Calculated properties

compound & theory & unrelaxed work of separation [J/m²] & spacing [Å] & work function of the contact [eV] & change of vacuum level on adding the sheet [eV] \\
\hline
ML h-BN on a Hf (0001) electrode & r2SCAN+rVV10 & 1.585 & 2.466 & 4.571 & -1.172 \\